Simulation summary

ZrTaNb6 (#38) by HISS -> calculated bandgap energy 0.00 eV
Nb2CoAl4 (#8), without spin polarization by hybrid DFT (HSE06) -> calculated bandgap energy 0.00 eV
Al4NP2As (#25) by DFT (r2SCAN) -> formation energy from the elements -0.76 eV atom⁻¹
Sr2NaO2I (R-3m) by DFT (r2SCAN) -> orientationally averaged effective hole mass (harmonic average) 0.636 m0
Sc4Ag2NiAl (#166) by HSEsol+SOC -> V/N 18.4 Å^3/atom
AuGaS2 (#122) by hybrid DFT (HSE06) -> electron effective mass m* 0.13 m0
Au9CuAg2 (#65) by DFT (r2SCAN) -> V/N 17.0 Å^3/atom
Pt5PdZn4 (#123) by PBEsol+DMFT -> calculated bandgap energy 0.00 eV
GdCoPb5 (#123), under biaxial strain of +1% in the (001) plane by HISS -> calculated bandgap energy 0.00 eV
BaMgAg5P2 (#123) by DFT (PBEsol) -> formation energy from the elements -0.33 eV atom⁻¹
TiPt4S3Se7 (#156) by r2SCAN+D3(BJ) -> formation energy from the elements -0.62 eV atom⁻¹
HgZn5S5Se (#156), -1.6% [0001] uniaxial strain by M11 -> calculated lowest direct band-gap energy E_dir 6.740 eV, median optical excitation energy 12.05 eV
VSn2S2Se4 (#12) by r2SCAN+rVV10 -> calculated density 5.212 g/cc, average nearest-neighbor distance 2.556 Å, unit-cell parameter a 13.65 Å, b 3.630 Å, c-axis length 8.894 Å, β (conventional cell) 104.9 degrees
KFe2S2 (I4/mmm) by DFT (PBEsol) -> density of states within about 0.2 eV of the Fermi energy 0.362 states/eV per atom
Pb2HgSTeSe (#8) by MACE-MPA-0 (machine-learned potential) (remark: without LO-TO splitting) -> ω_max(Γ) 210 cm⁻¹
Sr2ErPt4Ga3 (#115) by SevenNet-l3i5 (machine-learned potential) -> V/N 21.7 Å^3/atom
Co2Pt2Cu3 (#160) by MACE-MPA-0 (machine-learned potential) -> formation energy from the elements 0.03 eV atom⁻¹
C8H28F10N4O2Ti2 (#14) by DFT (PBEsol) (remark: not the ground state) -> c-axis length 11.89 Å, calculated density 1.794 g/cc, average nearest-neighbor distance 1.232 Å, β (conventional cell) 122.6 degrees, smallest first-neighbour distance of carbon 1.098 Å, distance from carbon to the furthest atom in its first coordination sphere 1.103 Å
CH7N3O3 (#14) by DFT-LDA -> calculated lowest direct band-gap energy E_dir 3.368 eV
Na2AlH5 (P4/mmm) by DFT (PBEsol) -> static dielectric constant κ 10.3
Sc4C2SbAs (#187), under biaxial strain of +0.5% in the (11-20) plane by DFT (r2SCAN) -> unit-cell parameter a 3.436 Å, c-axis length 13.66 Å, calculated density 4.787 g/cc, average nearest-neighbor distance 2.470 Å, smallest first-neighbour distance of arsenic 2.784 Å, distance from arsenic to the furthest atom in its first coordination sphere 2.802 Å
RbCdBiBr6 (#149) by DFT-LDA (remark: doubtful: it relaxed to a cell whose proportions differ from the given one's by over 8%) -> calculated lowest direct band-gap energy E_dir 3.223 eV
Na4C4P3N (#42), C2 ordered phase by CAM-B3LYP (remark: doubtful: it includes the strain energy of another functional's geometry) -> relative energy vs. Fmm2 ordering -8.047 meV per atom
In3Al2P2N2As (#6), +3% [001] uniaxial strain, lateral dimensions fixed by DFT (r2SCAN) -> energy relative to the unstrained structure 9.222 meV per atom, σ (uniaxial, tension positive) 5.072 GPa
LuRu (#221) by rSCAN -> density of states within about 0.2 eV of the Fermi energy 0.883 states/eV per atom, average Fermi velocity 5.606 10⁵ m/s
Fr9Bi2Sb (#71) by hybrid DFT (HSE06) -> calculated lowest direct band-gap energy E_dir 0.460 eV
Ta2GaC (#166) by hybrid DFT (HSE06) -> density of states within about 0.2 eV of the Fermi energy 0.390 states/eV per atom, average Fermi velocity 6.019 10⁵ m/s
NaScSe2 (#156), fixed CuScSe2 cell by DFT (r2SCAN) -> elastic stiffness coefficient c44 -72.99 GPa
AgCu2MnSe4 (#1) by MACE-MPA-0 (machine-learned potential) -> V/N 23.1 Å^3/atom
W5TiN6 (#156) by MACE-MPA-0 (machine-learned potential) -> VRH shear modulus G 56.14 GPa, Hill Young's modulus EH 153.0 GPa, elastic stiffness coefficient c11 332.1 GPa, elastic stiffness coefficient c12 196.3 GPa, elastic stiffness coefficient c13 140.0 GPa, elastic stiffness coefficient c33 181.8 GPa
Cd4As3P5 (#1) by PET-OMat-S+D3(BJ) (machine-learned potential) -> formation energy from the elements 0.00 eV atom⁻¹
Hf2CrMn3 (#166), under biaxial strain of -1.2% in the (10-10) plane by DFT (PBEsol) (remark: doubtful) -> energy relative to the unstrained structure 4.116 meV per atom